r²SCAN predicts that B on a lattice site complexed with N on a lattice site in diamond-cubic germanium (Fd-3m, No. 227) (at the experimental lattice parameters, charge state 0) (remark: such values missed their lab check; one k-point can split like atoms by about 0.3 eV) has an initial-state Ge 2p core-level binding energy shift relative to the pristine crystal, averaged over 3 atoms at 2.9 Å from the defect center (lower value of 2 inequivalent site types at that distance) of -0.12 eV, an initial-state ΔEB(Ge 2p) w.r.t. perfect crystal (avg. of 3 atoms at r = 2.9 Å from defect center, higher-valued of 2 site types at this r) of 0.49 eV, an average change in germanium 2p binding energy from its perfect-crystal value for 2 atoms 4.0 Å from the defect center (initial-state approximation) of 0.10 eV, an average change in germanium 2p binding energy from its perfect-crystal value for 3 atoms 5.0 Å from the defect center (initial-state approximation) of -0.01 eV and an average change in germanium 2p binding energy from its perfect-crystal value for 3 atoms 5.1 Å from the defect center (initial-state approximation) of -0.10 eV.